Computed values

[r2SCAN] In-Sn-Bi compound InSnBi (P3m1, no. 156): E_form = 0.17 eV atom⁻¹
[PET-MAD-S 1.6 (machine-learned potential)] MoRuGe4 (molybdenum ruthenium germanide) (P21/m, no. 11): E_form = -0.07 eV atom⁻¹
[LDA] HfTa2Te6 (hafnium tantalum telluride) (C2/m, no. 12), two-dimensional crystal, 1L (remark: doubtful: it includes the strain energy of another functional's geometry): E_form = -0.39 eV atom⁻¹
[LDA] Nb4RuRhAl6 (P-3m1): E_form = -0.54 eV atom⁻¹
[rMS-RPBEl] La-Ag compound La5Ag4 (C2/m, no. 12) (remark: doubtful: it includes the strain energy of another functional's geometry): E_form = -0.21 eV atom⁻¹
[PBEsol] Rh-Pt compound RhPt (P4/nmm, no. 129): E_form = -0.02 eV atom⁻¹
[HSE06] Pt6Al8Si (R-3): E_form = -1.09 eV atom⁻¹
[PET-OMAD-S (machine-learned potential)] Sb4Se3Te3 (Cm, no. 8) (remark: doubtful: it includes the strain energy of another functional's geometry): E_form = -0.20 eV atom⁻¹
[PBEsol] V4AgAuS8 (Cm): E_form = -0.84 eV atom⁻¹
[r2SCAN] Rh-In-Sn compound Rh4InSn6 (I-42m, no. 121): E_form = -0.39 eV atom⁻¹
[N12] Co-Pd-Ni compound Co3Pd2Ni3 (R3m, no. 160) (remark: doubtful: it includes the strain energy of another functional's geometry): E_form = 0.09 eV atom⁻¹
[r²SCAN+SOC] Zr-Ta-W compound Zr3TaW8 (P3m1, no. 156) (remark: doubtful: it includes the strain energy of another functional's geometry): E_form = -0.06 eV atom⁻¹
[PBEsol] Ca-Co-In compound CaCo4In6 (I-42m, no. 121): E_form = -0.08 eV atom⁻¹
[PET-OMat-S+D3(BJ) (machine-learned potential)] Ga4Ge4TeS3 (Pm, no. 6): E_form = -0.37 eV atom⁻¹
[r2SCAN] K2LiAlP2 (Ibam): E_form = -0.79 eV atom⁻¹
[PET-MAD-S 1.6 (machine-learned potential)] Hg3Cd2SeTe4 (C2, no. 5): E_form = -0.38 eV atom⁻¹